Simulation summary

| Formula | Space group | Theory | Arithmetic mean of the Voigt and Reuss shear moduli [GPa] | E_VRH [GPa] | Second-order elastic constant C11 [GPa] | Second-order elastic constant C12 [GPa] | Second-order elastic constant C13 [GPa] | Second-order elastic constant C33 [GPa] |
|---|---|---|---|---|---|---|---|---|
| InAl2P2As | I-4m2, No. 119 | GFN1-xTB (tight binding) | 27.59 | 73.04 | 112.1 | 42.07 | 58.14 | 82.27 |